First-principles data

With r²SCAN, of the electrons alone, at long wavelengths, we obtain for trigonal SrZn2P2 (space group P-3m1) a RI of 3.086 and a double refraction of 0.097.
With DFT (PBEsol), we obtain for monoclinic ScHfTi2N5 (space group Cm) a net magnetic moment μ of 0.00 μB/atom.
Calculations on tetragonal ThAsS (space group P4/nmm) with DFT (PBE) yield a net magnetic moment μ of 0.00 μB/atom.
Calculations on rhombohedral SrNpS2 (space group R-3m) with r2SCAN meta-GGA yield a V/N of 24.9 Å^3/atom.
Calculations on cubic MoBe22 (space group Fd-3m) with r2SCAN meta-GGA yield a calculated density of 2.53 g/cm^3, an energy above the lowest-energy combination of other phases of 21 meV atom⁻¹, an atomization energy per atom of 3.93 eV atom⁻¹ and a N(E_F) of 0.15 per eV per atom. Experimentally, MoBe22 (Fd-3m) has a density of 2.485 g/cm³ (X-ray density).
Calculations on BaBi2Sb (space group P-3m1) with optB86b-vdW yield a V/N of 32.4 Å^3/atom.
With r²SCAN+rVV10, we obtain for tetragonal Pb2ThO4 (space group P4/nmm) a min. optical phonon freq. (Γ point) of 28 1/cm and a highest optical phonon frequency for q → 0 including the nonanalytic term of 581 1/cm.
Calculations on rhombohedral AcBC2N2 (space group R-3m) with r2SCAN meta-GGA yield a calculated density of 5.99 g/cm^3, an energy above the lowest-energy combination of other phases of 646 meV atom⁻¹, an atomization energy per atom of 6.10 eV atom⁻¹ and a N(E_F) of 0.08 per eV per atom.